Calculations on monoclinic PON (Cc, monoclinic) with r²SCAN shifted to the HSE06 gap yield a principal refractive index at 589 nm (11° from a) of 1.73, a refractive index n_b at 589 nm of 1.77 and a refractive index n for 589 nm light polarised at 48° to the c axis of 1.86.

With r²SCAN+rVV10 shifted to the HSE06 gap, we obtain for C11H12O5N2 (P1) a refractive index at 589 nm in a direction 39° from the b axis of 1.60, a principal refractive index at 589 nm (31° from a) of 1.82 and a refractive index n for 589 nm light polarised at 24° to the c axis of 1.87.

Calculations on monoclinic Ca₆Bi₃P (C2/m, monoclinic) with r²SCAN shifted to the HSE06 gap + SOC yield a principal refractive index at 589 nm (47° from a) of 3.92, a refractive index n_b at 589 nm of 3.98 and a refractive index n for 589 nm light polarised at 14° to the c axis of 4.10.

With r²SCAN shifted to the HSE06 gap, we obtain for orthorhombic Sm₂TiO₅ a refractive index n_a at 589 nm of 2.02, a refractive index n_b at 589 nm of 2.01 and a n_c(589 nm) of 2.03.